Computed values

[PET-OMat-S (machine-learned potential)] MgZrIrIn (F-43m): lowest optical phonon frequency at Γ (imaginary shown as negative) = 125.5 cm^-1
[r2SCAN] AgSbTe (C2/c) (remark: doubtful): hole effective mass mh* harmonically averaged over directions = 0.279 m₀